Simulation summary

At the r2SCAN on HSE06 geometries level, Fe on Si's site in diamond cubic Si in Fd-3m (charge -1, spin 5/2, about Td symmetry, nucleus: Si with 4 Si at 2.34 to 2.36 Å, 3.86 Å from the atom with the most spin, mean of 12 alike) shows a net spin on the atom (in its Voronoi cell) of 0.030 electrons.
At the r2SCAN on HSE06 geometries level, interstitial copper in monoclinic HfO2 in P21/c (charge 0, spin 1/2, about C1 symmetry, nucleus: Hf with 7 O at 2.05 to 2.24 Å, 4.83 Å from the atom with the most spin) (remark: this charge is never the stable one) shows a net spin on the atom (in its Voronoi cell) of 0.012 electrons.